We ran r2SCAN meta-GGA on GdCuPb [P63mc] and found that its electrons per atom (filled shells, Pb 6s) is 1.5, its band centre from the Fermi level (filled shells, Pb 6s) is -9.31 eV, its electrons per atom (filled shells, Pb 6p) is 3.2 and its band centre from the Fermi level (filled shells, Pb 6p) is -2.51 eV.

We ran r2SCAN meta-GGA on TiNb3Sn2B2 [P3m1] and found that its electrons per atom (filled shells, Ti 3d) is 2.8, its band centre from the Fermi level (filled shells, Ti 3d) is -2.03 eV, its electrons per atom (filled shells, Nb 4d) is 4.2, its band centre from the Fermi level (filled shells, Nb 4d) is -2.76 eV, its electrons per atom (filled shells, Sn 5s) is 1.4 and its band centre from the Fermi level (filled shells, Sn 5s) is -7.79 eV.

When Ti$_{3}$ZrMgS$_{8}$ [R$\bar{3}$m, rhombohedral] is calculated with r2SCAN meta-GGA, the electrons per atom (filled shells, Zr 4d) is 2.7, the electrons per atom (filled shells, Ti 3d) is 2.6, the band centre from the Fermi level (filled shells, Ti 3d) is -3.35 eV, the electrons per atom (filled shells, S 3p) is 4.7 and the band centre from the Fermi level (filled shells, S 3p) is -3.69 eV.

We ran r2SCAN meta-GGA on Sn$_{2}$Ga$_{3}$Co$_{5}$ [Cmcm, orthorhombic] and found that its electrons per atom (filled shells, Sn 5s) is 1.4, its band centre from the Fermi level (filled shells, Sn 5s) is -8.14 eV, its electrons per atom (filled shells, Sn 5p) is 2.8 and its band centre from the Fermi level (filled shells, Sn 5p) is -3.97 eV.

We ran r2SCAN meta-GGA on PdHg$_{2}$AgF$_{8}$ [P2/m, monoclinic] and found that its electrons per atom (filled shells, Ag 4d) is 9.9, its band centre from the valence band top (filled shells, Ag 4d) is -1.08 eV, its electrons per atom (filled shells, Hg 5d) is 9.9, its band centre from the valence band top (filled shells, Hg 5d) is -5.36 eV, its electrons per atom (filled shells, Pd 4d) is 7.9 and its band centre from the valence band top (filled shells, Pd 4d) is -3.36 eV.

When NiCs$_{2}$Cl$_{6}$ [Fm$\bar{3}$m, cubic] is calculated with r²SCAN+U+rVV10, the electrons per atom (filled shells, Cs 5p) is 6.0, the band centre from the valence band top (filled shells, Cs 5p) is -5.68 eV, the electrons per atom (filled shells, Ni 3d) is 8.3, the band centre from the valence band top (filled shells, Ni 3d) is -3.53 eV, the electrons per atom (filled shells, Cl 3p) is 5.5 and the band centre from the valence band top (filled shells, Cl 3p) is -1.47 eV.

When KPb(CO3)2 [C2/c] is calculated with r2SCAN meta-GGA, the electrons per atom (filled shells, K 3p) is 6.0, the band centre from the Fermi level (filled shells, K 3p) is -12.00 eV, the electrons per atom (filled shells, Pb 6s) is 1.6, the band centre from the Fermi level (filled shells, Pb 6s) is -6.05 eV, the electrons per atom (filled shells, Pb 6p) is 0.9 and the band centre from the Fermi level (filled shells, Pb 6p) is -5.51 eV.

When In$_{3}$Au$_{4}$Ag$_{4}$ [Immm, orthorhombic] is calculated with r2SCAN meta-GGA, the electrons per atom (filled shells, Ag 4d) is 9.8, the band centre from the Fermi level (filled shells, Ag 4d) is -4.87 eV, the electrons per atom (filled shells, Au 5d) is 9.7, the band centre from the Fermi level (filled shells, Au 5d) is -4.71 eV, the electrons per atom (filled shells, In 5s) is 1.3 and the band centre from the Fermi level (filled shells, In 5s) is -5.81 eV.

We ran r2SCAN meta-GGA on Pt$_{6}$Ca$_{2}$GeP [Pmmn, orthorhombic] and found that its electrons per atom (filled shells, P 3p) is 3.6 and its band centre from the Fermi level (filled shells, P 3p) is -5.50 eV.

When Mn$_{2}$La$_{2}$O$_{3}$Se$_{2}$ [I4/mmm, tetragonal] is calculated with r2SCAN meta-GGA, the electrons per atom (filled shells, La 5d) is 1.2, the band centre from the valence band top (filled shells, La 5d) is -3.95 eV, the electrons per atom (filled shells, La 4f) is 0.2, the band centre from the valence band top (filled shells, La 4f) is -3.10 eV, the electrons per atom (filled shells, Mn 3d) is 5.3 and the band centre from the valence band top (filled shells, Mn 3d) is -3.15 eV.

When SrPdPt2Ge2 [P-3m1] is calculated with r2SCAN meta-GGA, the electrons per atom (filled shells, Ge 4p) is 3.0 and the band centre from the Fermi level (filled shells, Ge 4p) is -3.77 eV.

We ran r²SCAN+rVV10 on IrLaSb [I4$_{1}$md, tetragonal] and found that its electrons per atom (filled shells, Sb 5s) is 1.5, its band centre from the Fermi level (filled shells, Sb 5s) is -9.95 eV, its electrons per atom (filled shells, Sb 5p) is 3.5 and its band centre from the Fermi level (filled shells, Sb 5p) is -3.30 eV.